{"compound": "P2S7", "space_group": "P2_1/c", "system": "free holes", "method": "HSE06 + spin-orbit coupling", "thermoelectric power at 600 K and a carrier density of 1e+18 cm⁻³ [μV/K]": 673, "thermoelectric power at 600 K and a carrier density of 1e+19 cm⁻³ [μV/K]": 474, "thermoelectric power at 600 K and a carrier density of 1e+20 cm⁻³ [μV/K]": 277, "thermoelectric power at 600 K and a carrier density of 1e+21 cm⁻³ [μV/K]": 91}
{"compound": "double perovskite Ca2InSbO6", "system": "free holes", "method": "r2SCAN + spin-orbit coupling", "remark": "The holes are so heavy that they may hop rather than move in bands, which the calculation assumes", "thermoelectric power at 600 K and a carrier density of 1e+18 cm⁻³ [μV/K]": 817, "thermoelectric power at 600 K and a carrier density of 1e+19 cm⁻³ [μV/K]": 618, "thermoelectric power at 600 K and a carrier density of 1e+20 cm⁻³ [μV/K]": 420, "thermoelectric power at 600 K and a carrier density of 1e+21 cm⁻³ [μV/K]": 225}
{"compound": "Sr2AgBi", "space_group": "Fm-3m", "system": "holes", "method": "HSE06 + spin-orbit coupling", "thermoelectric power at 600 K and a carrier density of 1e+18 cm⁻³ [μV/K]": -40, "thermoelectric power at 600 K and a carrier density of 1e+19 cm⁻³ [μV/K]": -6, "thermoelectric power at 600 K and a carrier density of 1e+20 cm⁻³ [μV/K]": 123, "thermoelectric power at 600 K and a carrier density of 1e+21 cm⁻³ [μV/K]": 64}
{"compound": "TaTc", "space_group": "Pm-3m", "system": "holes", "method": "r2SCAN + spin-orbit coupling", "remark": "The undoped crystal's own electrons and holes change the coefficient by 10 μV/K or more up to 10²¹ per cm³ at 300 K, up to 10²¹ at 600 K and up to 10²¹ at 900 K, and the second set's often at heavier doping and lower temperature too. Those values hang on the overlap, and on giving electrons and holes the same relaxation time. HSE06 gives these bands no gap", "thermoelectric power at 600 K and a carrier density of 1e+18 cm⁻³ [μV/K]": 6, "thermoelectric power at 600 K and a carrier density of 1e+19 cm⁻³ [μV/K]": 6, "thermoelectric power at 600 K and a carrier density of 1e+20 cm⁻³ [μV/K]": 6, "thermoelectric power at 600 K and a carrier density of 1e+21 cm⁻³ [μV/K]": 6}
{"compound": "SrB2S4", "space_group": "P21/c", "system": "electrons", "method": "r2SCAN + spin-orbit coupling", "thermoelectric power at 600 K and a carrier density of 1e+18 cm⁻³ [μV/K]": -704, "thermoelectric power at 600 K and a carrier density of 1e+19 cm⁻³ [μV/K]": -506, "thermoelectric power at 600 K and a carrier density of 1e+20 cm⁻³ [μV/K]": -311, "thermoelectric power at 600 K and a carrier density of 1e+21 cm⁻³ [μV/K]": -129}
{"compound": "DyAgTe2", "space_group": "P-42_1m", "system": "free holes", "method": "HSE", "thermoelectric power at 600 K and a carrier density of 1e+18 cm⁻³ [μV/K]": 489, "thermoelectric power at 600 K and a carrier density of 1e+19 cm⁻³ [μV/K]": 298, "thermoelectric power at 600 K and a carrier density of 1e+20 cm⁻³ [μV/K]": 154, "thermoelectric power at 600 K and a carrier density of 1e+21 cm⁻³ [μV/K]": 86}
{"compound": "LiIn(IO3)4", "space_group": "P-1", "system": "free holes", "method": "HSE06 + spin-orbit coupling", "thermoelectric power at 600 K and a carrier density of 1e+18 cm⁻³ [μV/K]": 746, "thermoelectric power at 600 K and a carrier density of 1e+19 cm⁻³ [μV/K]": 548, "thermoelectric power at 600 K and a carrier density of 1e+20 cm⁻³ [μV/K]": 350, "thermoelectric power at 600 K and a carrier density of 1e+21 cm⁻³ [μV/K]": 161}
{"compound": "Li2MgSi", "space_group": "P-43m", "system": "free holes", "method": "r2SCAN + spin-orbit coupling", "remark": "The undoped crystal's own electrons and holes change the coefficient by 10 μV/K or more up to 10¹⁹ per cm³ at 600 K and up to 10²⁰ at 900 K, and the second set's often at heavier doping and lower temperature too. Those values hang on the gap, and on giving electrons and holes the same relaxation time. r2SCAN usually makes a gap too narrow. HSE06 gives these bands a gap of 0.49 eV", "thermoelectric power at 600 K and a carrier density of 1e+18 cm⁻³ [μV/K]": 167, "thermoelectric power at 600 K and a carrier density of 1e+19 cm⁻³ [μV/K]": 355, "thermoelectric power at 600 K and a carrier density of 1e+20 cm⁻³ [μV/K]": 264, "thermoelectric power at 600 K and a carrier density of 1e+21 cm⁻³ [μV/K]": 92}
{"compound": "SrHf(AsO4)2", "space_group": "C2/m", "system": "electrons as charge carriers", "method": "HSE06 + spin-orbit coupling", "thermoelectric power at 600 K and a carrier density of 1e+18 cm⁻³ [μV/K]": -627, "thermoelectric power at 600 K and a carrier density of 1e+19 cm⁻³ [μV/K]": -430, "thermoelectric power at 600 K and a carrier density of 1e+20 cm⁻³ [μV/K]": -237, "thermoelectric power at 600 K and a carrier density of 1e+21 cm⁻³ [μV/K]": -72}
{"compound": "SrTaSbO6", "space_group": "P-31c", "system": "electrons as charge carriers", "method": "HSE06 + spin-orbit coupling", "thermoelectric power at 600 K and a carrier density of 1e+18 cm⁻³ [μV/K]": -634, "thermoelectric power at 600 K and a carrier density of 1e+19 cm⁻³ [μV/K]": -435, "thermoelectric power at 600 K and a carrier density of 1e+20 cm⁻³ [μV/K]": -237, "thermoelectric power at 600 K and a carrier density of 1e+21 cm⁻³ [μV/K]": -58}
{"compound": "B1 magnesia", "system": "free holes", "method": "r2SCAN + spin-orbit coupling", "thermoelectric power at 600 K and a carrier density of 1e+18 cm⁻³ [μV/K]": 797, "thermoelectric power at 600 K and a carrier density of 1e+19 cm⁻³ [μV/K]": 599, "thermoelectric power at 600 K and a carrier density of 1e+20 cm⁻³ [μV/K]": 402, "thermoelectric power at 600 K and a carrier density of 1e+21 cm⁻³ [μV/K]": 213}
{"compound": "Al2Se5", "space_group": "C2/m", "system": "free holes", "method": "r2SCAN + spin-orbit coupling", "thermoelectric power at 600 K and a carrier density of 1e+18 cm⁻³ [μV/K]": 617, "thermoelectric power at 600 K and a carrier density of 1e+19 cm⁻³ [μV/K]": 420, "thermoelectric power at 600 K and a carrier density of 1e+20 cm⁻³ [μV/K]": 238, "thermoelectric power at 600 K and a carrier density of 1e+21 cm⁻³ [μV/K]": 101}